Simulation summary

Compound	Space group	Case	Method	Remark	Vacuum work function [eV]
Ir1 Pt1 (100)	P4/nmm, #129	8.2 Å thick film	HSE06 hybrid DFT	-	5.20
YZr3C2S2	P3m1	(11-20) surface, 3.4 Å film	HSE06 hybrid DFT	-	3.21
Co5 Ga1 Mn6 (010)	Cmmm, #65	18.1 Å thick film	DFT (PBEsol)	-	4.77
Co1 Fe3 Ni1	-	(112̄0) thin film, with a thickness of about 7 Å	WC	not the ground state	3.82
Ag4Cu5	P-1	(001) surface, 11.6 Å film	HSE06 hybrid DFT	-	3.96
Pd2 Sc1 Ti1 (110)	P4/mmm, #123	8.9 Å thick film	DFT-LDA	-	3.96
Rh1 Y6 Zn5 (010)	Cmmm, #65	7.4 Å thick film	HISS	-	3.57
Mo2 Nb2 S10 W1	-	rhenium substitutional on molybdenum (site 2 of 2) in a sheet, 1-in-4 replacement	r2SCAN meta-GGA	-	5.98
Co2 Fe2 Ni1 (112̄0)	R3m, #160	4.9 Å thick film	HSE12s	-	3.85
W6Ni7	R-3m	(10-11) surface, 4.0 Å film	DFT (PBEsol)	-	4.66
Ca1 Ga1 Rh1 Sr1	-	(112̄0) thin film, thickness ≈ 11 Å, indices referred to the ordered cell, Sn substituted for the outermost Ga	DFT (PBEsol)	-	3.31
Mo1 Ni1 Ru2	-	(100) thin film, film thickness ca. 8 Å, Miller–Bravais indices {11-20} in the underlying hexagonal lattice	DFT (PBEsol)	-	4.49
C11b Ti₂Pd (101)	-	14.7 Å thick film	r²SCAN+SOC	-	3.24
In1 Sr3 Zn1 (001)	Cmcm, #63	5.6 Å thick film	DFT (PBEsol)	-	2.79
C1 Hf4 N5 Zr2 (010)	C2/m, #12	9.6 Å thick film	HSE06 hybrid DFT	-	2.79
S6 Ta1 W2	Cm, #8	ultrathin sheet, N = 2 layers	r²SCAN+rVV10+SOC	-	5.89
Sc3SeS2	Immm	(001) surface, 22.2 Å film	r2SCAN meta-GGA	-	2.96
Cu1 Ge2 La2 Pd1 (112̄0)	P6̄m2, #187	6.4 Å thick film	r2SCAN meta-GGA	-	3.61
C1 Hf1 N1 Zr1 (112̄0)	P3m1, #156	6.4 Å thick film	DFT (PBEsol)	-	3.49
Ge1 Pt10 Si4 (110)	C2/m, #12	10.7 Å thick film	HSE06 hybrid DFT	-	4.98
Al1 Mg3 Y3 Zn2	-	(101̄0) thin film, thickness ≈ 13 Å, indices referred to the ordered cell, Gd substituted for the outermost Y	r2SCAN meta-GGA	doubtful: the cells may differ in a second way, such as a distortion that only some of them made, so their differences needn't come from the stated change	3.58
ZrGa2Al3	C2/c	(001) surface, 15.6 Å film	DFT (PBEsol)	-	4.10
Ni8 Ta5 (101̄1)	R3̄m, #166	8.1 Å thick film	r²SCAN+rVV10	-	4.66
S4 Sb1 V1	P2/m, #10	ultrathin sheet, N = 2 layers	DFT-LDA	-	5.93